compound & system & functional & remark & result \\
\hline
dangling bond on an N atom bonded to two Ga atoms and one Al atom close to the Al$_{0.25}$Ga$_{0.75}$N(0001)/Al$_2$O$_3$ interface & 1.1 Å into the Al0.25Ga0.75N from interface 2, the N face, (000-1), of Al0.25Ga0.75N against Al2O3, total charge +1, reaction: among the atoms of N-H + H on an anion, a step that breaks N-H and O-H and forms N-H and O-H & HSE06 hybrid DFT & one path at one site in one model; a more direct path may be much lower; more than one step, with one saddle converged; not checked against measurements & ΔE of the transition state vs. lone neutral DB, free H$_2$ and one hole at E$_{VBM}$(Al$_{0.25}$Ga$_{0.75}$N) -2.99 eV \\
a Si dangling bond (backed by three N) near the interface of Si3N4 on the polar faces of Al0.25Ga0.75N & 5.1 Å into the amorphous Si3N4 from interface 2, the N face, (000-1), of Al0.25Ga0.75N against Si3N4, total charge +1, reaction: Si-H + H on an anion → bare Si + H2 & r2SCAN meta-GGA & one path at one site in one model; the H2 is bound to the site; not checked against measurements & ΔE of the transition state vs. lone neutral DB, free H$_2$ and one hole at E$_{VBM}$(Al$_{0.25}$Ga$_{0.75}$N) -0.95 eV; E$_{FS}$ relative to isolated DB⁰ + H$_2$(g) + h⁺ at the Al$_{0.25}$Ga$_{0.75}$N VBM -1.54 eV \\